First-principles data

Within PBEsol, Sc₃CoAl₃Sn₂ (space group P6̄2m, no. 189) is found to have a lowest optical phonon at the zone centre (negative if imaginary) of 122.5 cm⁻¹.
Mg₃Ir₂CuIn₃ (space group P6̄2m, no. 189) was studied in PBEsol, where its lowest optical phonon at the zone centre (negative if imaginary) equals 77.05 cm⁻¹.
Hf₂Ni₄ZnIn (space group P3̄m1, no. 164) was studied in MACE-MPA-0 (machine-learned potential), where its lowest optical phonon at the zone centre (negative if imaginary) equals 76.87 cm⁻¹.
Within SevenNet-0 (machine-learned potential), BaPdZn2 (space group Cmcm) (remark: doubtful: it relaxed to a cell whose proportions differ from the given one's by over 8%) is found to have a lowest optical phonon at the zone centre (negative if imaginary) of 34.36 cm⁻¹.
FeCo₂Pt₅Ni₂ (space group P4/mmm, no. 123) was studied in r2SCAN, where its lowest optical phonon at the zone centre (negative if imaginary) equals 45.71 cm⁻¹.
Within MACE-MPA-0 (machine-learned potential), SnPtO₄ (space group Cmmm, no. 65) is found to have a lowest optical phonon at the zone centre (negative if imaginary) of 46.89 cm⁻¹.
Fe₄Co₃Pd (space group I4/mmm, no. 139) was studied in PET-OMat-S (machine-learned potential), where its lowest optical phonon at the zone centre (negative if imaginary) equals 124.8 cm⁻¹.
Within PBEsol, CaHf2Ir2 (space group I4/mmm) is found to have a lowest optical phonon at the zone centre (negative if imaginary) of 106.1 cm⁻¹.
Au2AgCuIn (space group R3m) was studied in PET-MAD-S 1.6 (machine-learned potential), where its lowest optical phonon at the zone centre (negative if imaginary) equals 43.61 cm⁻¹.
MgSc₃Ir₂ (space group P4/mmm, no. 123) was studied in PBEsol, where its lowest optical phonon at the zone centre (negative if imaginary) equals 68.19 cm⁻¹.
Y4Ga2N (space group I4/mmm) was studied in PBEsol, where its lowest optical phonon at the zone centre (negative if imaginary) equals 85.30 cm⁻¹.
Within r2SCAN, AuSn₅P₄ (space group I4/mmm, no. 139) is found to have a lowest optical phonon at the zone centre (negative if imaginary) of 39.57 cm⁻¹.
Within SevenNet-0 (machine-learned potential), Zn₃Al (space group R3̄m, no. 166) is found to have a lowest optical phonon at the zone centre (negative if imaginary) of 54.82 cm⁻¹.
Within MACE-MPA-0 (machine-learned potential), Ga₃B₂NP₄ (space group R3m, no. 160) is found to have a lowest optical phonon at the zone centre (negative if imaginary) of 57.43 cm⁻¹.
Within PET-OMat-S (machine-learned potential), YZrN₂ (space group P4/mmm, no. 123) is found to have a lowest optical phonon at the zone centre (negative if imaginary) of 195.7 cm⁻¹.
Mg₃PdAu (space group Cmcm, no. 63) was studied in PBEsol, where its lowest optical phonon at the zone centre (negative if imaginary) equals 35.11 cm⁻¹.